Simulation summary

Compound	Space group	System	Theory	Result
Nb₅WMn₄	P4/mmm	-	GGA-PBEsol	density of states within about 0.2 eV of the Fermi level 0.592 states/eV per atom; shear modulus (Hill average) 81.40 GPa; Young's modulus (Hill average) 219.2 GPa; elastic constant C11 407.3 GPa; elastic constant C12 159.2 GPa; elastic constant C13 145.5 GPa
PdTeI(001) slab	P4₂/mmc	8.4 Å thick	HSE12	density of states within about 0.2 eV of the Fermi level 0.329 states/eV per atom
BaY₂Ag₃	P4/mmm	-	OFR2	density of states within about 0.2 eV of the Fermi level 0.723 states/eV per atom
ScAgAs2	P4/nmm	-	GGA-PBEsol	density of states within about 0.2 eV of the Fermi level 0.329 states/eV per atom